Computed values

orthorhombic AlPO4 in Cmcm, No. 63, neutral Al vacancy, 48 atoms per supercell by DFT-LDA (remark: doubtful: the moment doesn't fit the electron count, so bands are partly filled on this k-mesh) -> total magnetization of the cell 2.321 μ_B, largest local magnetic moment (spin contribution) 0.596 μ_B
trigonal MoHfGe in P31m, No. 157, neutral Hf on the Mo site, 27 atoms per supercell by DFT (r2SCAN) -> average outward relaxation of the first-neighbor shell around the defect 0.051 angstrom, maximum host-atom displacement 0.127 angstrom
orthorhombic NaC in Immm, No. 71, (0 1 0) facet, 13.5 Å thick film by DFT-LDA -> VBM depth below vacuum 5.29 eV
tetragonal In5MnLa in P4/mmm, No. 123 by PBEsol+DMFT -> long-time d-shell moment in the paramagnet (maximum over sites) 2.973 μ_B, highest instantaneous on-site magnetic moment of the d electrons 3.237 μ_B
akimotoite (MgSiO3), Au replacing Si, substitution level 1/8 by hybrid DFT (HSE06) -> calculated widest gap in the density of states around EF 2.905 eV, calculated E_LUMO − E_HOMO 2.225 eV, total magnetization of the cell 1 μ_B, largest local magnetic moment (spin contribution) 0.391 μ_B [experiment: undoped MgSiO3 (enstatite, Pbca): band gap = 8.8 eV (300 K, normal-incidence specular reflectance)]
hexagonal CuAu5 in P-62m, No. 189, (10-10) facet, 17.0 Å thick film by DFT (r2SCAN) -> average nearest-neighbor distance 2.770 angstrom, z_max − z_min of the slab's atomic positions 15.60 angstrom, minimum interatomic distance 2.710 angstrom
tetragonal GaInCa2N2 in P4mm, No. 99, Yb replacing Ca (site 1 of 2), substitution level 1/8 by DFT (PBEsol) (remark: doubtful: a missing or small moment may come from starting with too little spin, or none) -> substitution energy -0.67 eV
orthorhombic AlB4N5 in Imm2, No. 44 by DD-PBE0 -> calculated widest gap in the density of states around EF 5.160 eV, calculated E_LUMO − E_HOMO 5.160 eV
trigonal In2TaTi3 in P-3m1, No. 164, (10-10) facet, 12.1 Å thick film by PBEsol+DMFT -> long-time d-shell moment in the paramagnet (maximum over sites) 0.346 μ_B, highest instantaneous on-site magnetic moment of the d electrons 1.701 μ_B, quasi-particle mass in units of the bare band mass 1.207
tetragonal Ca4AsBiO in I4mm, No. 107 by DD-r²SCANH -> calculated widest gap in the density of states around EF 2.061 eV, calculated E_LUMO − E_HOMO 2.061 eV
NaNiO2 in P21/c, (110) surface, 11.7 Å film by DFT (PBEsol) -> calculated band gap 0.00 eV
orthorhombic Sn3AuBa2 in Fmmm, No. 69, Al replacing Sn (site 1 of 2), substitution level 1/12 by DFT (r2SCAN) -> substitution energy 0.32 eV
tetragonal AlTa4Ge in I422, No. 97, neutral Ta on the Ge site, vs. pure elements, 24 atoms/cell by optB88-vdW (remark: doubtful: it includes the strain energy of another functional's geometry) -> formation energy E_f 2.89 eV
CsMnBiCl6 in P312, neutral Cl vacancy, 27-atom cell, from the pure elements by hybrid DFT (HSE06) -> formation energy E_f 2.73 eV
orthorhombic ZnHgBeS3 in Imm2, No. 44, Sb replacing S (next to 2 Be), substitution level 1/15 by DFT (PBEsol) -> total magnetization of the cell 1 μ_B, largest local magnetic moment (spin contribution) 0.142 μ_B
tetragonal Ir2ZrHfCa in I-4m2, No. 119 by DFT (PBEsol) -> volume 21.7 Å3/atom